DFT (r2SCAN) predicts that the Hg<sub>Zn</sub> defect (12-fold site) in tetragonal BaZn<sub>6</sub>Si<sub>2</sub> in P4/mmm (1 of 24 replaced) (remark: doubtful) has a density of states within about 0.4 eV of the Fermi level of 0.256 states/eV per atom. SevenNet-l3i5 (machine-learned potential) gives the V<sub>Ta</sub><sup>×</sup> defect (site 1 of 2) in monoclinic Ti<sub>3</sub>Ta<sub>2</sub>Nb<sub>2</sub>Ru<sub>7</sub> in Pm (supercell size: 28 atoms, reference: pure elements) a formation energy of 1.34 eV. optB88-vdW predicts that a (110)-oriented surface of tetragonal KAuC<sub>2</sub> in P4/mmm (slab thickness = 6.0 Å) has an electron affinity of 2.90 eV. DFT (r2SCAN) gives a (11-20)-oriented surface of hexagonal YPtP in P-6m2 (slab thickness = 6.1 Å) a density of states within about 0.2 eV of the Fermi level of 0.355 states/eV per atom. DFT (r2SCAN) gives a (110)-oriented surface of tetragonal B<sub>4</sub>CO<sub>4</sub> in I-4 (slab thickness = 8.1 Å) a surface energy of 1.22 J/m². DFT (r2SCAN) gives LuSi in P21/m a bulk modulus of 102 GPa. DFT (PBEsol) gives a neutral C vacancy (next to 3 Ta and 3 Ti) in TiTa5Al2C4 in P-3m1 (48-atom cell, from the pure elements) (remark: doubtful) a formation energy of 2.02 eV. DFT (r2SCAN) predicts that the Si<sub>As</sub> defect in trigonal Al<sub>4</sub>P<sub>3</sub>As in P3m1 (1 of 4 replaced) has a lattice constant a of 3.886 Å, a lattice constant c of 12.90 Å, a mean distance from the doped site to its 4 nearest neighbours of 2.432 Å and a change in volume per atom of 0.064 %. DFT (PBEsol) predicts that IrPt3Ni3 in R-3 has a formation energy of 0.00 eV per atom. hybrid DFT (HSE06) predicts that the Mn<sub>Ni</sub> defect in rhombohedral BiNiF<sub>6</sub> in R-3 (1 of 4 replaced) (remark: doubtful) has a net spin moment of the cell of 7 μB. DFT (PBEsol) gives a neutral Hf-on-As antisite (site 2 of 2) in Ca3Sc2HfAs6 in C2/m (36-atom cell, from the pure elements) a formation energy of 2.70 eV. PBEsol+DMFT gives the Sn<sub>As</sub> defect in tetragonal SrFe<sub>2</sub>PAs in I4mm (1 of 5 replaced) a largest lasting moment of a d shell in the paramagnet of 0.316 μB and a largest instantaneous moment of a d shell of 1.754 μB. WC predicts that the H<sub>i</sub><sup>×</sup> defect in rhombohedral LiFeO<sub>3</sub> in R-3 (40 atoms per supercell) (remark: doubtful: the moment doesn't fit the electron count, so bands are partly filled on this k-mesh) has a net spin moment of the cell of 0.626 μB and a largest spin moment on one atom of 2.140 μB. r²SCAN+rVV10 predicts that hexagonal Ni<sub>3</sub>Co in P6<sub>3</sub>/mmc (remark: doubtful: it includes the strain energy of another functional's geometry) has a formation energy of 0.02 eV per atom. DFT (r2SCAN) predicts that Sn substituting for Ga in LaRh2GaGe in I4mm (1 in 5) has a substitution energy of 0.49 eV. hybrid DFT (HSE06) predicts that a (110)-oriented surface of C49-titanium disilicide (slab thickness = 10.2 Å) (remark: doubtful: it includes the strain energy of another functional's geometry) has a surface energy of 2.05 J/m².